First-principles data

compound, symmetry, theory, energy of formation [eV/atom]
orthorhombic MoW4Ta, Cmm2, MACE-MPA-0 (machine-learned potential), -0.04